Calculated properties

PET-OMat-S (machine-learned potential) gives Co4NiPt (P6/mmm, no. 191) a shear modulus (Hill average) of 72.09 GPa, a Young's modulus (Hill average) of 192.2 GPa, an elastic constant C11 of 337.4 GPa, an elastic constant C12 of 137.4 GPa, an elastic constant C13 of 103.7 GPa and an elastic constant C33 of 359.7 GPa.

rVV10 predicts that HfSe2Te2Ti (P-3m1, no. 164) (uniaxial strain ∥ [11-20]: +1%) (remark: without LO-TO splitting) has a highest zone-center phonon of 249 cm-1.

HSE06 predicts that BaBr3Cs (I4/mcm, no. 140) has an electron effective mass of 0.39 m_e.

PET-OMat-S (machine-learned potential) gives HfInNb3Pd (P1, no. 1) an elastic Debye temperature of 259.3 K.

HSE06 gives Au4Sc (I4/m, no. 87) (uniaxial strain ∥ [110]: +2.4%) a lowest optical phonon at the zone centre (negative if imaginary) of 72.26 cm⁻¹.

rSCAN predicts that Mg2N2Zr (P-3m1, no. 164) (-3% axial strain along [0001] at fixed cross-section) has a theoretical band gap of 0.00 eV.

vdW-DF-cx gives Cl2O2Pb2Sr (C2/m, no. 12) a shear modulus (Hill average) of 12.93 GPa, a Young's modulus (Hill average) of 33.38 GPa and a Poisson's ratio (Hill average) of 0.291.

B3LYP gives w-aluminum nitride (+1.12% [0001]/[11-20] shear strain) a theoretical smallest direct gap of 6.214 eV. Experiment gives unstrained AlN (wurtzite, P63mc) a band gap of 6.0 eV (300 K).

PBEsol gives europium dicarbide (I4/mmm, no. 139) (+1% (001) biaxial strain) a strain normal to the (001) plane of 0.038 %.

r²SCAN predicts that cadmium silicon phosphide chalcopyrite (uniaxial strain ∥ [100]: +1.5%) (remark: without LO-TO splitting) has a highest zone-center phonon of 477 cm-1.

Stillinger-Weber (force field) predicts that Zn7S2Te5 (R3m) has an elastic constant C44 of 24.76 GPa, a Poisson's ratio (Hill average) of 0.329, a longitudinal speed of sound in a polycrystal of 4.723 km/s, a transverse speed of sound in a polycrystal of 2.385 km/s and an elastic Debye temperature of 269.2 K.

HSE06 gives CaInLa2S (P4/mmm, no. 123) a volume of 32.4 Å³/atom.